{"formula": "c-boron nitride", "case": "interstitial Si atom, ground-state configuration along the migration path", "xc": "DFT (r2SCAN)", "remark": "a rival form or path lies close; not checked against measurements", "relaxation volume ΔV_rel of the +2 charge state, Fermi energy at the valence band edge [Å³]": 18.6, "relaxation volume for q = +2, E_F at the CBM [Å³]": 19.6}
{"formula": "HfO2", "sg": "Pca21", "case": "Sc on Hf's site next to a vacancy of O, in its lowest form at each charge", "xc": "DFT (r2SCAN)", "remark": "not checked against measurements", "relaxation volume in charge state 0 [Å³]": -0.6}
{"formula": "rhombohedral perovskite lanthanum aluminate", "case": "interstitial Mn atom, ground-state configuration along the migration path", "xc": "DFT-PBEsol", "remark": "rough, as the host's stress is far from linear; a rival form or path lies close; not checked against measurements", "relaxation volume in charge state 0 [Å³]": 12.6}
{"formula": "θ-alumina", "case": "Hf on the Al site paired with an interstitial H atom, lowest-energy configuration for each charge state", "xc": "hybrid DFT (HSE06)", "remark": "not checked against measurements", "relaxation volume in charge state 0 [Å³]": 14.0, "strain derivative of the formation energy in charge state 0 under tensile biaxial strain in the (001) plane [meV/%]": -322, "slope of defect formation energy vs. axial tensile strain, uniaxial stress in the [100] direction, q = 0 [meV/%]": -101}
{"formula": "wurtzite gallium nitride", "case": "As on the N site paired with P on the N site, lowest-energy configuration for each charge state", "xc": "DD-r2SCAN", "remark": "not checked against measurements", "relaxation volume in charge state 0 [Å³]": 31.3, "strain derivative of the formation energy in charge state 0 under tensile biaxial strain in the (001) plane [meV/%]": -589, "dE_f/dε for uniaxial stress ∥ [100] (ε > 0 in tension, q = 0, min. over orientations) [meV/%]": -202, "maximum ∂E_form/∂ε over orientations, uniaxial tension along [100] with lateral relaxation, charge state 0 [meV/%]": -191}
{"formula": "monoclinic zirconia", "sg": "P2₁/c, No. 14", "case": "Sr on the Zr site paired with Ta on the Zr site, lowest-energy configuration for each charge state", "xc": "DFT (r2SCAN)", "remark": "not checked against measurements", "relaxation volume ΔV_rel of the -2 charge state, Fermi energy at the valence band edge [Å³]": 11.2, "relaxation volume for q = -2, E_F at the CBM [Å³]": 11.0}
{"formula": "MoN (molybdenum mononitride)", "sg": "Pnma, No. 62", "case": "interstitial Cl diffusion, Cl on a N site with the N atom pushed out at rest, highest saddle for 3D diffusion, Cl coordinated by 4 Mo and 5 N, host Mo and N displaced from lattice sites", "xc": "DFT (r2SCAN)", "remark": "rough, from a coarse k-mesh", "relaxation volume [Å³]": 25.2}
{"formula": "zinc-blende aluminum arsenide", "sg": "F4̄3m, No. 216", "case": "interstitial Ca atom, ground-state configuration along the migration path", "xc": "DFT (r2SCAN)", "remark": "not checked against measurements", "relaxation volume ΔV_rel of the +2 charge state, Fermi energy at the valence band edge [Å³]": 23.2, "relaxation volume for q = +2, E_F at the CBM [Å³]": 16.9}
{"formula": "β-silicon nitride", "case": "B on the Si site paired with Ti on the Si site, lowest-energy configuration for each charge state", "xc": "DD-r2SCAN", "remark": "not checked against measurements", "relaxation volume ΔV_rel of the -1 charge state, Fermi energy at the valence band edge [Å³]": -0.2, "relaxation volume for q = -1, E_F at the CBM [Å³]": -2.5, "formation energy shift per percent of tensile biaxial (001) strain, q = -1, at E_F = E_V [meV/%]": 52, "dE_f/dε for uniaxial stress ∥ [100] (ε > 0 in tension, q = -1, E_F = E_VBM, min. over orientations) [meV/%]": -32, "upper limit over orientations of the formation energy vs. tensile strain slope, uniaxial stress along [100], charge -1, Fermi energy at the valence band edge [meV/%]": 39}
{"formula": "zinc-blende ZnS", "case": "Na on the Zn site paired with a vacancy on the S sublattice, lowest-energy configuration for each charge state", "xc": "DD-r2SCAN", "remark": "not checked against measurements", "relaxation volume ΔV_rel of the -1 charge state, Fermi energy at the valence band edge [Å³]": -14.8, "relaxation volume for q = -1, E_F at the CBM [Å³]": -24.7, "formation energy shift per percent of tensile biaxial (001) strain, q = -1, at E_F = E_V [meV/%]": 59, "dE_f/dε for uniaxial stress ∥ [110] (ε > 0 in tension, q = -1, E_F = E_VBM, min. over orientations) [meV/%]": 8, "upper limit over orientations of the formation energy vs. tensile strain slope, uniaxial stress along [110], charge -1, Fermi energy at the valence band edge [meV/%]": 52}
{"formula": "Nb (niobium)", "sg": "Im3̄m, No. 229", "case": "Pd-vacancy complex, ground-state configuration along the migration path", "xc": "RPBE", "remark": "the same calculation in PBEsol missed its lab check", "relaxation volume [Å³]": -11.1}
{"formula": "wurtzite ZnO", "sg": "P63mc", "case": "Sn on Zn's site next to a vacancy of O, in its lowest form at each charge", "xc": "hybrid DFT (HSE06)", "remark": "not checked against measurements", "relaxation volume ΔV_rel of the +2 charge state, Fermi energy at the valence band edge [Å³]": 10.5, "relaxation volume for q = +2, E_F at the CBM [Å³]": 15.6, "formation energy shift per percent of tensile biaxial (001) strain, q = +2, at E_F = E_V [meV/%]": -131, "dE_f/dε for uniaxial stress ∥ [100] (ε > 0 in tension, q = +2, E_F = E_VBM, min. over orientations) [meV/%]": -40, "upper limit over orientations of the formation energy vs. tensile strain slope, uniaxial stress along [100], charge +2, Fermi energy at the valence band edge [meV/%]": -35}
{"formula": "ZrSi₂ (zirconium disilicide)", "sg": "Cmcm, No. 63", "case": "interstitial O diffusion, O adjacent to 2 Si and 1 Zr at the highest saddle for diffusion parallel to the (010) plane", "xc": "DFT (r2SCAN)", "remark": "rough, from a coarse k-mesh", "relaxation volume [Å³]": 11.4}
{"formula": "B1 magnesium oxide", "case": "interstitial Mn atom, ground-state configuration along the migration path", "xc": "DFT-PBEsol", "remark": "a rival form or path lies close; not checked against measurements", "relaxation volume ΔV_rel of the +2 charge state, Fermi energy at the valence band edge [Å³]": 27.9, "relaxation volume for q = +2, E_F at the CBM [Å³]": 47.4}
{"formula": "zinc-blende GaP", "sg": "F-43m", "case": "Ag on Ga's site, in its lowest form at each charge", "xc": "DFT (r2SCAN)", "remark": "not checked against measurements", "relaxation volume ΔV_rel of the -1 charge state, Fermi energy at the valence band edge [Å³]": 4.0, "relaxation volume for q = -1, E_F at the CBM [Å³]": 7.0, "formation energy shift per percent of tensile biaxial (001) strain, q = -1, at E_F = E_V [meV/%]": -25, "dE_f/dε for uniaxial stress ∥ [110] (ε > 0 in tension, q = -1, E_F = E_VBM, min. over orientations) [meV/%]": -12, "upper limit over orientations of the formation energy vs. tensile strain slope, uniaxial stress along [110], charge -1, Fermi energy at the valence band edge [meV/%]": -12}
{"formula": "α-quartz silica", "case": "N on the O site paired with an interstitial Na atom, lowest-energy configuration for each charge state", "xc": "DD-r2SCAN", "remark": "not checked against measurements", "relaxation volume ΔV_rel of the +1 charge state, Fermi energy at the valence band edge [Å³]": 17.9, "relaxation volume for q = +1, E_F at the CBM [Å³]": 38.5}
{"formula": "cubic BAs", "sg": "F-43m", "case": "La on B's site next to a vacancy of B, in the lowest form on its migration path", "xc": "DFT-PBEsol", "remark": "not checked against measurements", "relaxation volume ΔV_rel of the -3 charge state, Fermi energy at the valence band edge [Å³]": 25.4, "relaxation volume for q = -3, E_F at the CBM [Å³]": 28.8}
{"formula": "hexagonal La2O3", "sg": "P-3m1", "case": "Y on La's site next to Zr on La's site, in its lowest form at each charge", "xc": "hybrid DFT (HSE06)", "remark": "not checked against measurements", "relaxation volume ΔV_rel of the +1 charge state, Fermi energy at the valence band edge [Å³]": -8.6, "relaxation volume for q = +1, E_F at the CBM [Å³]": -7.8, "formation energy shift per percent of tensile biaxial (001) strain, q = +1, at E_F = E_V [meV/%]": 200, "dE_f/dε for uniaxial stress ∥ [100] (ε > 0 in tension, q = +1, E_F = E_VBM, min. over orientations) [meV/%]": 29, "upper limit over orientations of the formation energy vs. tensile strain slope, uniaxial stress along [100], charge +1, Fermi energy at the valence band edge [meV/%]": 36}
{"formula": "zinc-blende silicon carbide", "case": "interstitial Pt atom, ground-state configuration along the migration path", "xc": "DFT (r2SCAN)", "remark": "a rival form or path lies close; not checked against measurements", "relaxation volume ΔV_rel of the +2 charge state, Fermi energy at the valence band edge [Å³]": 24.0, "relaxation volume for q = +2, E_F at the CBM [Å³]": 23.1}
{"formula": "zinc-blende gallium arsenide", "case": "As on the Ga site paired with Mg on the Ga site, lowest-energy configuration for each charge state", "xc": "hybrid DFT (HSE06)", "relaxation volume ΔV_rel of the -1 charge state, Fermi energy at the valence band edge [Å³]": 17.4, "relaxation volume for q = -1, E_F at the CBM [Å³]": -1.4, "lower bound over defect orientations of the formation energy change per unit tensile biaxial strain in the (001) plane, charge -1, Fermi level at VBM [meV/%]": -92, "biaxial strain coefficient of the defect formation energy ((001) plane, tensile positive), highest value over all orientations, charge state -1, Fermi energy at the valence-band edge [meV/%]": -86, "dE_f/dε for uniaxial stress ∥ [110] (ε > 0 in tension, q = -1, E_F = E_VBM, min. over orientations) [meV/%]": -66, "upper limit over orientations of the formation energy vs. tensile strain slope, uniaxial stress along [110], charge -1, Fermi energy at the valence band edge [meV/%]": -18}
{"formula": "cubic Y2O3", "sg": "Ia-3", "case": "Sb on Y's site, in its lowest form at each charge", "xc": "DD-r2SCAN", "remark": "not checked against measurements", "relaxation volume ΔV_rel of the -2 charge state, Fermi energy at the valence band edge [Å³]": 14.2, "relaxation volume for q = -2, E_F at the CBM [Å³]": 4.9, "lower bound over defect orientations of the formation energy change per unit tensile biaxial strain in the (001) plane, charge -2, Fermi level at VBM [meV/%]": -158, "biaxial strain coefficient of the defect formation energy ((001) plane, tensile positive), highest value over all orientations, charge state -2, Fermi energy at the valence-band edge [meV/%]": -118, "dE_f/dε for uniaxial stress ∥ [110] (ε > 0 in tension, q = -2, E_F = E_VBM, min. over orientations) [meV/%]": -72, "upper limit over orientations of the formation energy vs. tensile strain slope, uniaxial stress along [110], charge -2, Fermi energy at the valence band edge [meV/%]": -21}
{"formula": "rutile tin dioxide", "sg": "P4₂/mnm, No. 136", "case": "interstitial He atom, ground-state configuration along the migration path", "xc": "hybrid DFT (HSE06)", "remark": "not checked against measurements", "relaxation volume in charge state 0 [Å³]": 2.6}
{"formula": "IrSi (iridium monosilicide)", "sg": "Pnma, No. 62", "case": "S trapped at a vacancy of Si, S adjacent to 6 Ir and 2 Si", "xc": "DFT (r2SCAN)", "remark": "rough, from a coarse k-mesh", "relaxation volume [Å³]": 1.8}
{"formula": "w-aluminum nitride", "case": "Ca on the Al site paired with a vacancy on the N sublattice, lowest-energy configuration for each charge state", "xc": "hybrid DFT (HSE06)", "remark": "not checked against measurements", "relaxation volume ΔV_rel of the +1 charge state, Fermi energy at the valence band edge [Å³]": 11.2, "relaxation volume for q = +1, E_F at the CBM [Å³]": 18.2, "formation energy shift per percent of tensile biaxial (001) strain, q = +1, at E_F = E_V [meV/%]": -196, "dE_f/dε for uniaxial stress ∥ [100] (ε > 0 in tension, q = +1, E_F = E_VBM, min. over orientations) [meV/%]": -80, "upper limit over orientations of the formation energy vs. tensile strain slope, uniaxial stress along [100], charge +1, Fermi energy at the valence band edge [meV/%]": -49}
{"formula": "zinc-blende ZnSe", "sg": "F-43m", "case": "N on Se's site next to interstitial H, in its lowest form at each charge", "xc": "hybrid DFT (HSE06)", "remark": "not checked against measurements", "relaxation volume in charge state 0 [Å³]": -11.1, "strain derivative of the formation energy in charge state 0 under tensile biaxial strain in the (001) plane [meV/%]": 37, "dE_f/dε for uniaxial stress ∥ [110] (ε > 0 in tension, q = 0, min. over orientations) [meV/%]": -2, "maximum ∂E_form/∂ε over orientations, uniaxial tension along [110] with lateral relaxation, charge state 0 [meV/%]": 39}
{"formula": "bixbyite In2O3", "sg": "Ia-3", "case": "Mg on In's site next to N on O's site, in its lowest form at each charge", "xc": "hybrid DFT (HSE06)", "remark": "not checked against measurements", "relaxation volume ΔV_rel of the +2 charge state, Fermi energy at the valence band edge [Å³]": 4.7, "relaxation volume for q = +2, E_F at the CBM [Å³]": 16.6}
{"formula": "rutile germanium dioxide", "case": "interstitial Mo atom, ground-state configuration along the migration path", "xc": "DFT-PBEsol", "remark": "a rival form or path lies close; not checked against measurements", "relaxation volume ΔV_rel of the +2 charge state, Fermi energy at the valence band edge [Å³]": 31.0, "relaxation volume for q = +2, E_F at the CBM [Å³]": 47.4}
{"formula": "Ni3Si", "sg": "Pm-3m", "case": "interstitial N next to a vacancy of Ni", "xc": "DFT (r2SCAN)", "defect relaxation volume (216-site supercell) [Å³]": 5.8, "d_min(defect–Ni) [Å]": 1.77, "offset of the N atom from the centre of the vacant lattice site [Å]": 1.61, "net atomic charge of the N defect atom from Bader analysis [e]": -1.02}
{"formula": "HfSiO₄ (hafnium silicate)", "sg": "I4₁/amd, No. 141", "case": "N on the O site paired with P on the Si site, lowest-energy configuration for each charge state", "xc": "DD-r2SCAN", "remark": "not checked against measurements", "relaxation volume in charge state 0 [Å³]": -0.6, "strain derivative of the formation energy in charge state 0 under tensile biaxial strain in the (001) plane [meV/%]": -20, "dE_f/dε for uniaxial stress ∥ [100] (ε > 0 in tension, q = 0, min. over orientations) [meV/%]": -11, "maximum ∂E_form/∂ε over orientations, uniaxial tension along [100] with lateral relaxation, charge state 0 [meV/%]": -7}
{"formula": "WC (tungsten carbide)", "sg": "P6̄m2, No. 187", "case": "interstitial P diffusion, kick-out geometry at rest (P replaces C, which is ejected), at the highest saddle point of 3D diffusion, nearest neighbours 2 C + 3 W, W host atoms relaxed off their sites", "xc": "DFT (r2SCAN)", "remark": "rough, from a coarse k-mesh", "relaxation volume [Å³]": 19.0}
{"formula": "cubic gallium antimonide", "case": "Zn on the Ga site paired with a vacancy on the Sb sublattice, lowest-energy configuration for each charge state", "xc": "DFT (r2SCAN)", "remark": "not checked against measurements", "relaxation volume in charge state 0 [Å³]": -16.5, "min. slope of formation energy vs. (001) biaxial tensile strain across orientational variants of the defect, charge 0 [meV/%]": 34, "max. slope of formation energy vs. (001) biaxial tensile strain across orientational variants of the defect, charge 0 [meV/%]": 122, "dE_f/dε for uniaxial stress ∥ [110] (ε > 0 in tension, q = 0, min. over orientations) [meV/%]": 7, "maximum ∂E_form/∂ε over orientations, uniaxial tension along [110] with lateral relaxation, charge state 0 [meV/%]": 112}
{"formula": "cubic diamond (carbon)", "case": "S substitutional paired with a S substitutional, lowest-energy configuration for each charge state", "xc": "DFT (r2SCAN)", "relaxation volume in charge state 0 [Å³]": 16.0, "strain derivative of the formation energy in charge state 0 under tensile biaxial strain in the (001) plane [meV/%]": -803, "dE_f/dε for uniaxial stress ∥ [110] (ε > 0 in tension, q = 0, min. over orientations) [meV/%]": -539, "maximum ∂E_form/∂ε over orientations, uniaxial tension along [110] with lateral relaxation, charge state 0 [meV/%]": -254}